DFT results

- Ir2Cu3Ni3 (P2/m), 3 + 3 superlattice: GGA-PBE average distance from Ni to its 12 nearest neighbors 2.580 angstrom, average distance from Cu to its 12 nearest neighbors 2.608 angstrom
- Ru$_4$Ir$_2$CoNi (#59), 2 + 2 superlattice: GGA-PBE average distance from Ni to its 12 nearest neighbors 2.664 angstrom